Relaxed structures from a DFT study of the gas-phase ligand exchange TiH2Cl2 + BH3 → TiH3Cl + BH2Cl

They can include metastable forms and fragments. Learned potentials proposed many of the starting structures.

The reactants' complex (1 B, 2 Cl, 5 H and 1 Ti atoms, singlet), relaxed in ωB97X-D3(BJ):
9
pbc="F F F"
Ti 0.627 -0.56 0.133
Cl 2.538 0.108 0.928
Cl 0.157 -2.613 0.676
H 0.022 1.234 0.626
H 1.053 -0.791 -1.437
B -0.943 0.831 -0.06
H -0.363 0.422 -1.126
H -1.271 -0.245 0.489
H -1.82 1.614 -0.23
